First-principles data

La4PtTe3 [Cmmm], neutral Pt vacancy by r2SCAN => change in net spin moment caused by a single vacancy 0.00 μB
BaMg₂₈Cd₂ZnO₃₂ [I4/mmm, tetragonal] by HSE06 => magnetic moment per atom 0.00 μB per atom
orthorhombic Y₃Ge₅ by r2SCAN => shear modulus G 46 GPa, Young's modulus of elasticity 116 GPa
Ti₃Pd₄ [Cmcm, orthorhombic] by r2SCAN => enthalpy of formation -0.59 eV per atom
Sc₂OsPb [P4/mmm, tetragonal], (001) face by the study of adsorption in HSE06 (starting from r2SCAN's structures) => O adsorption energy (HSE06) -2.245 eV
Mn₂Sn₃O₈ [P6₃mc, hexagonal] by r2SCAN+U => largest atomic magnetic moment 4.21 μB, saturation magnetization 0.00 T, energy of the lowest non-ferromagnetic order relative to the ferromagnetic state -9 meV per magnetic atom
Hf₂AlN MAX phase [P6₃/mmc, hexagonal] by LDA => crystal density 10.98 g/cc, ΔE vs. competing phases 6 meV/atom, density of states at the Fermi level 0.33 per eV per atom
Ti₂NbPd [P4/mmm, tetragonal], (102) face by r2SCAN => surface energy per unit area 2.01 J m-2
D022 hafnium trialuminide, (112) face by r2SCAN => Ead (intact H₂O, r2SCAN) -0.86 eV
Mg3CdSe4 [Pmn21], neutral Se vacancy, Se-rich by r2SCAN+rVV10 => E_form 3.82 eV
NdHBr₂ [P6₃/mmc, hexagonal] by the RPA on parting layers (on PBEsol's orbitals, with r2SCAN+rVV10's spacing and relaxation) => ACFDT-RPA exfoliation energy E_exf 10.9 meV/Å^2
ScIn₁₅Sb₁₆ [Cm, monoclinic] by r2SCAN+rVV10 => crystal density 5.54 g/cc, ΔE vs. competing phases 47 meV/atom, energy of cohesion 2.97 eV per atom